DFT results

[HISS] low quartz (silica), Hᵢ-Al_Si complex, net spin moment: 1 μB for charge -1, 0 μB for charge -2 (remark: one charge is never the lowest (negative U); the pair isn't bound at some charges; one vibration describes it poorly; such values missed their lab check): dimensionless Huang–Rhys coupling constant S for the defect relaxing in charge state -1 from its charge -2 geometry = 67, effective mode energy in charge state -1, one-dimensional -1/-2 configuration coordinate = 39 meV, dimensionless Huang–Rhys coupling constant S for the defect relaxing in charge state -2 from its charge -1 geometry = 35, effective mode energy in charge state -2, one-dimensional -1/-2 configuration coordinate = 73 meV, emission bandwidth at 0 K for hole capture by a center of charge -2 = 0.73 eV